At the PET-MAD-S 1.6 (machine-learned potential) level, tetragonal ordered Na<sub>0.5</sub>Li<sub>0.5</sub>Br (space group P4/mmm) (cell parameters taken from NaLiCl<sub>2</sub>) shows a minimum optical phonon frequency ω<sub>min</sub> at the Γ point (imaginary modes negative) of 61.01 cm-1.